DFT results

amorphous HfO2 with 6.7 OH per nm², tetrakis(dimethylamido)hafnium adsorbed on a full inhibitor layer of isopropanol (bound by iPrOH + OH* → C3H7O* + H2O; 5.0 per nm²), 1.19 nm² cell, gas at 10 Pa by transition-state theory on optB88-vdW//r²SCAN+rVV10 (remark: not checked against measurements; one patch of a glass that a learned potential made; with estimated vibrations) => log10 of the equilibrium fractional coverage by the intact molecule at 250 °C, ignoring reactions -6.5
clean (100)-oriented TiN surface, reaction Ru(chd)(CO)3 → Ru(chd)(CO)2* + CO* (Ru(chd)(CO)3 = tricarbonyl(1,3-cyclohexadiene)ruthenium) at a full inhibitor layer of trimethoxy(propyl)silane (bound by Si(nPr)(OMe)3 → SiC5H13O2* + CH3O*; 1.7 per nm²), 1.78 nm² supercell, gas pressure 10 Pa by transition-state theory on r²SCAN+rVV10 (remark: not checked against measurements; a higher saddle may lie on the way; an unconfirmed saddle; its electronic state is in doubt; with estimated vibrations) => log10(A / s⁻¹) for the reaction from the adsorbed state at 250 °C 13.1